Computed values

1. Li₃MgHf₁₂N₁₆ (space group Im3̄m), elements: Hf and Li: r²SCAN lowest E_f(Hf_Li + Li_Hf) -0.04 eV